DFT results

1. otherwise clean Si0.75Ge0.25(001)-2×1, strained to the lattice of Si (−1.0%), reaction H* + H* → H2(g) (recombinative desorption) at neighbouring atoms of two dimers in one row (Si-H and Ge-H), 2.36 nm² cell: transition-state theory on HSE06-D3(BJ)//r²SCAN+rVV10 (remark: r2SCAN+rVV10 missed its lab check on barriers; one random arrangement of the alloy) log10 of the rate constant of crossing the barrier in s⁻¹ (400 °C) 1.3, log10 of the rate constant of crossing the barrier in s⁻¹ (600 °C) 4.0, log10 of the rate constant of crossing the barrier in s⁻¹ (800 °C) 5.8, log10 of the rate constant of crossing the barrier in s⁻¹ (1000 °C) 7.0
2. ligand-exchange pathway from VOCl₃ + AlH₃ to VH(O)Cl₂ + AlH₂Cl in the gas phase: transition-state theory with Eckart tunneling on ωB97M-V//ωB97X-D3(BJ) (remark: not checked against measurements; in ωB97M-V at 300 °C it's limited by collisions, so only an upper bound; overstated, as the saddle lies below the reactants; the pair may be trapped as a complex) log10 of the reaction probability per collision (100 °C, high-pressure limit) 0.0, log10 of the reaction probability per collision (200 °C, high-pressure limit) 0.0, log10 of the reaction probability per collision (300 °C, high-pressure limit) -0.2, log10 of the reaction probability per collision (400 °C, high-pressure limit) -0.5
3. zinc-blende SiGe (F-43m), P on Si's site, an ordered alloy, charge +1, atom: Ge with 1 P at 2.41 Å and 3 Si at 2.41 Å, 2.4 Å from the defect: r²SCAN ΔSCF (remark: such values missed their lab check; metastable, as the same atoms form a lower defect; one k-point can split like atoms by about 0.3 eV) core-level Ge 2p binding-energy shift (relative to the perfect crystal) 0.69 eV, initial-state part of the Ge 2p shift (relative to the perfect crystal) 0.67 eV, final-state (screening) part of the Ge 2p shift (relative to the perfect crystal) 0.02 eV
4. polar o-ZrO₂ with 3.12% of the cations replaced by Ca and 1.56% of the O sites left vacant as compensation, (111) film, biaxial strain ε = -3%, one Zr₃₁CaO₆₃ quasirandom cell, lowest-lying unconstrained +P to −P path found, 32 f.u.: HSE06 on r²SCAN+rVV10 geometries calculated band gap (at the transition state) 5.17 eV
5. dissociation of Ru(cyclo[CCHCHCHCHCH])(CHD)* into Ru(CHD)* and cyclo[CCHCHCHCHCH]* on the Ru(101̄1) surface, chd: 1,3-cyclohexadiene: harmonic transition-state theory on r²SCAN+rVV10//rev-vdW-DF2 (remark: the same calculation in rev-vdW-DF2 missed its lab check on barriers) log10 of the forward rate constant in s⁻¹ (200 °C) 5.7, log10 of the forward rate constant in s⁻¹ (300 °C) 7.0, log10 of the forward rate constant in s⁻¹ (400 °C) 8.0, log10 of the backward rate constant in s⁻¹ (300 °C, per site at unit coverages) 4.6
6. HBr adsorbed on fluorinated rutile SnO2(110), with 4.7 terminal F and 4.7 bridging F per nm², coverage 0.78 per nm², intact: r²SCAN+rVV10 (remark: not checked against measurements; depends on the slab's thickness) adsorption energy (negative if bound) -0.34 eV
7. methylated silica glass (SiCOH) with three Si atoms per methyl group (simulation cell Si₃₀C₁₀O₅₅H₃₀), reaction Si-CH3 + H2 → Si-H + CH4 of one molecule with one Si-CH3 bond, 1.83 Å bond selected for a low-energy activated complex, first shell of 3 O and 1 C for the attacked Si, 3 H and 1 Si for the leaving C, Si–C–neighbor angles 107°, 112°, 113°: r²SCAN+rVV10 (remark: not checked against measurements; the glass is a bond-switching model) energy of the molecule beside the bond before it reacts (relative to the free gas and the empty glass) -0.08 eV
8. carbon at the coincidence-lattice interface of rhodium (111) with the (0001) face of β-phase Si₃N₄, 1 solute per 1.56 nm², 25:3 surface unit cell match, twist angle 30°, Si₃N₄ strain 2% and 2%: RPBE (remark: the same calculation in r2SCAN missed its lab check; an idealized interface, with no sites tried inside the Si3N4; includes a transfer of charge that parted faces wouldn't have) Rice-Wang change in the work of separation per solute atom (negative if embrittling) (solute on the Si3N4 fracture surface) 1.06 eV
9. otherwise H-saturated Si(001)(2×1), reaction SiH3Cl(g) → SiH3* + Cl* (dissociative adsorption) at neighbouring atoms of two dimers in one row (bare Si and bare Si), 2.36 nm² slab cell: transition-state theory on ωB97M-V//r²SCAN+rVV10 (remark: r2SCAN+rVV10 missed its lab check on barriers) log10 of the rate of crossing the barrier in s⁻¹ (from the gas at 1 Torr, per free site, 400 °C) 4.3, log10 of the rate of crossing the barrier in s⁻¹ (from the gas at 1 Torr, per free site, 600 °C) 3.9, log10 of the rate of crossing the barrier in s⁻¹ (from the gas at 1 Torr, per free site, 800 °C) 3.6, log10 of the rate of crossing the barrier in s⁻¹ (from the gas at 1 Torr, per free site, 1000 °C) 3.5
10. gaseous MoHF, name: fluorohydridomolybdenum: B2GP-PLYP-D3(BJ)//ωB97X-D3(BJ) (remark: not checked against measurements; spin-contaminated) vertical electron affinity 0.56 eV
11. reduced-density amorphous InGaZnO₄ (ρ = 5.53 g cm⁻³), H atom (neighbours Zn at 1.67 Å (which has 5 O), Ga at 1.80 Å (4 O), Zn at 2.19 Å (4 O); nearest O at 2.35 and 2.50 Å) at interstitial H (charge -1; as H on metal; nearest metals Zn at 1.7 Å, Ga at 1.8 Å, Zn at 2.2 Å, Ga at 2.9 Å and Ga at 3.1 Å): LAK on r²SCAN geometries (remark: such values missed their lab check, which had only other elements; a learned potential made the glass; usually not the lowest form at this charge) quadrupole coupling C_Q of ²H 0.075 MHz, field-gradient asymmetry η 0.19
12. Cu single atom on pristine 1H-phase MoSe₂ monolayer, free-standing, TS for passing through the sheet: r²SCAN+rVV10 deformation energy of the sheet 2.81 eV
13. Al(N(CH₃)₃)* → Al* + N(CH₃)₃* on Al-terminated Al₃Ti(110): optB88-vdW//rev-vdW-DF2 (remark: the same calculation in rev-vdW-DF2 missed its lab check) activation barrier from the adsorbed reactant 0.48 eV
14. asymmetric (1 0 3̄)/(5̄ 3 6) GB (θ = 90°) in Ru₂Al₃ with the Os₂Al₃ structure: r²SCAN + Landauer transport (remark: this method missed its lab check on pure metals' clean boundaries) specific resistance 2.89 fΩ m², mean electron reflection probability (incident from the (1 0 -3) grain) 54.6 %, mean electron reflection probability (incident from the (-5 3 6) grain) 60.8 %, Landauer conductance per area 0.1995 ×10¹⁵ S/m²
15. In₂O₃(111) (bixbyite, Ia-3, fluorinated surface, 3.4 F/nm²), reaction In(NH3)* + NH3(g) → In(NH3)2* at a top In atom (originally bonded to 3 O and 3 F), lateral cell area of 1.78 nm²: RPBE//r²SCAN+rVV10 (remark: not checked against measurements; a state may be metastable) reaction energy of the ligand's uptake 0.45 eV
16. TiO₂ (rutile phase, 8-f.u. supercell, 1 Ti replaced with Ge), monodomain P1̄ phase under (001) epitaxial strain of +2%, referred to ideal rutile axes a ≤ b, fixed-strain response at 0 K: r²SCAN+rVV10 with PBEsol's Born charges and ε∞ (remark: this method missed its lab check; functionals disagree on whether it's polar; undoped rutile TiO2 comes out much too soft) mean static permittivity 305, static permittivity normal to the film 186, static permittivity along a 356, static permittivity along b 374, static permittivity along c 186
17. H-covered 4H-SiC(0001), reaction CH3(g) + H* → CH4(g) (abstraction by a radical) at a surface Si atom, 0.98 nm² cell: ωB97M-V//r²SCAN+rVV10 (remark: r2SCAN+rVV10 missed its lab check on barriers) activation barrier (from the adsorbed state) 0.28 eV, transition-state energy (relative to the separated reactants) 0.18 eV, reverse barrier (from the adsorbed products) 0.98 eV, overall barrier (largest rise from any state to a later one, desorption included) 0.28 eV
18. an adlayer of atomic C on Si-terminated MnP-type RhSi(011) (axes b < a < c), 1.58 nm² cell: rev-vdW-DF2 (remark: the surface itself rearranges; lies above a mixture of thinner and denser layers in rev-vdW-DF2) work function (5.1 per nm²) 5.14 eV, mean Bader charge per adsorbate (5.1 per nm²) -1.67 e, work function (7.6 per nm²) 4.88 eV, mean Bader charge per adsorbate (7.6 per nm²) -1.66 e
19. gaseous AsH2(OH), name: hydroxyarsine: ωB97M-V//ωB97X-D3(BJ) (remark: more diffuse functions might bind the anion more; the ion is at best metastable) As 4p share of the extra electron's orbital in the relaxed anion 63 %, O 2p share of the extra electron's orbital in the relaxed anion 17 %, share of the extra electron's orbital in the relaxed anion that lies outside the free atoms' occupied shells 15 %, root-mean-square radius of the extra electron's orbital in the relaxed anion 2.5 Å
20. TiN(100) (clean surface), reaction Ru(tmm)(CO)3 → Ru(tmm)(CO)2* + CO* (Ru(tmm)(CO)3 = tricarbonyl(trimethylenemethane)ruthenium) at a full inhibitor layer of butanethiol (bound by BuSH → C4H9S* + ½ H2; 5.6 per nm²), less one molecule per cell,, in-plane cell area 1.78 nm², pressure of the gas 10 Pa: transition-state theory on rev-vdW-DF2//r²SCAN+rVV10 (remark: not checked against measurements; a structure isn't fully relaxed; an upper limit; from a constrained structure, not a true saddle; the inhibitors move aside, over an unknown barrier; the reference layer relaxed to a lower form; the true top may be higher; with estimated vibrations) Arrhenius activation energy of the reaction from the adsorbed state (250 °C) 2.79 eV, log10 of the rate constant of the reaction from the adsorbed state in s⁻¹ (250 °C) -15.6, log10 of the reaction probability per collision (250 °C) -30.6
21. cobalt aluminide (Pm3̄m), freestanding (111) thin film (t = 1.22 nm), 15 atomic planes, top and bottom surfaces terminated by aluminum: r²SCAN on rescaled PBEsol geometries density of states at the Fermi level 0.511 states/(eV atom)
22. amorphous GaF₃ (a-GaF₃), reaction Ga(acac)3* → Ga vacancy + Ga(acac)3(g) at a top Ga atom (originally bonded to 5 F), lateral cell area of 1.39 nm²: ωB97M-V//r²SCAN+rVV10 (remark: not checked against measurements; a state may be metastable; crowded by its periodic images; one site of one small amorphous model) desorption energy of the etch product 3.01 eV
23. reaction Rh(cod)(Cp)* → Rh(Cp)* + cod* on Rh(111) precovered with 5.7 NH per nm², 1.57 nm² cell, cod: 1,5-cyclooctadiene: r²SCAN+rVV10//rev-vdW-DF2 (remark: the same calculation in rev-vdW-DF2 missed its lab check on clean surfaces' barriers; DFT didn't follow the whole path; the slab's lower magnetic state isn't used) activation barrier from the adsorbed reactant 2.43 eV, energy of the transition state relative to the gas-phase reactant 1.15 eV
24. Al(CH₃)₃F* + MoO₂F* → Al(CH₃)₂F* + MoO₂(CH₃)F* on Mo(110): harmonic transition-state theory on RPBE//rev-vdW-DF2 (remark: a pose with a barely broken bond is lower; close to its periodic image, so may depend on the cell's size; only an estimate, as no saddle converged) log10 of the backward rate constant in s⁻¹ (300 °C, per site at unit coverages) 5.9